Simulation summary

Bi2Sb2SeTe5 (space group Pm), sheet, 3 layers
functional: r²SCAN+D3(BJ)
hole eff. mass (directional harmonic avg.): 0.839 m_0

Na3LiC2O6 (space group Cm, no. 8)
functional: r2SCAN
remark: doubtful
hole eff. mass (directional harmonic avg.): 2.994 m_0

MoO3-II (space group P21/m, no. 11), free-standing 2D crystal, 2L
functional: SCAN
hole eff. mass (directional harmonic avg.): 1.169 m_0

Ca10ZnCdO12 (space group C2/m)
functional: PBE
remark: doubtful
hole eff. mass (directional harmonic avg.): 1.463 m_0

YScTa2O8 (space group P2)
functional: mBJ
remark: doubtful
hole eff. mass (directional harmonic avg.): 3.342 m_0

In2AlGaO6 (space group R3, no. 146)
functional: PBE
remark: doubtful
hole eff. mass (directional harmonic avg.): 1.969 m_0

Ga4TeSSe2 (space group P3m1, no. 156)
functional: PBE+D3(BJ)
hole eff. mass (directional harmonic avg.): 0.463 m_0
arithmetic mean of the Voigt and Reuss shear moduli: 19.52 GPa
E_VRH: 48.28 GPa
highest Gamma-point phonon wavenumber of the calculated cell: 308.5 cm-1
energy relative to the composition-weighted average of Ga2TeSe and Ga2SSe in their P-6m2 forms: 18.49 meV atom⁻¹
ν (Hill average): 0.236

SnSi3O8 (space group C2)
functional: PW91
hole eff. mass (directional harmonic avg.): 3.177 m_0

Zn5S4Te (space group I-4m2, no. 119)
functional: r2SCAN
hole eff. mass (directional harmonic avg.): 0.473 m_0

Cd6S3TeSe2 (space group P31m, no. 157)
functional: r2SCAN
hole eff. mass (directional harmonic avg.): 0.299 m_0

Li4Al3GaO8 (space group C2)
functional: LDA
remark: doubtful
hole eff. mass (directional harmonic avg.): 2.405 m_0

Cs2BrI (space group P4/mmm)
functional: PBE
remark: doubtful
hole eff. mass (directional harmonic avg.): 1.269 m_0

MgZnCl4 (space group P2/m, no. 10)
functional: PBE+D3(BJ)
hole eff. mass (directional harmonic avg.): 1.387 m_0
arithmetic mean of the Voigt and Reuss shear moduli: 12.39 GPa
E_VRH: 31.65 GPa

Sr3SnHfTiO9 (space group Amm2, no. 38)
functional: PBE
hole eff. mass (directional harmonic avg.): 1.318 m_0

Zn4Se2STe (space group Pm, no. 6)
functional: optB88-vdW
hole eff. mass (directional harmonic avg.): 0.226 m_0
energy relative to the composition-weighted average of Zn4Se3Te and Zn4S3Te in their Amm2 forms: 3.400 meV atom⁻¹

Sc3Al2N5 (space group C2/m, no. 12)
functional: PBEsol
hole eff. mass (directional harmonic avg.): 0.417 m_0
arithmetic mean of the Voigt and Reuss shear moduli: 161.6 GPa
E_VRH: 389.9 GPa